r²SCAN+rVV10 run on La6Se5 (space group C2/m) finished: minimum La–Se interatomic distance = 2.99 Å
DFT-r2SCAN run on Zr3Cu4Al2 (space group C2/m) finished: elastic stiffness constant C46 = -6.5 GPa
DFT-r2SCAN run on Fe5Ge (space group Cmmm) finished: ε_2 at 3 eV excluding the intraband (Drude) term = 15, ε_2 at 5 eV excluding the intraband (Drude) term = 6.9
r²SCAN shifted to the HSE06 gap run on ordered Mg0.5Zn0.5O (space group P3m1) finished: direct absorption onset at α = 1 μm⁻¹ = 3.56 eV, calculated optical absorption onset relative to E_g = 0.02 eV, direct absorption onset at α = 10 μm⁻¹ = 4.43 eV, direct-transition absorption coefficient α(589 nm) = 0.00 per μm, theoretical maximum power conversion efficiency of a 0.5 μm thick solar cell from direct absorption = 1.0 %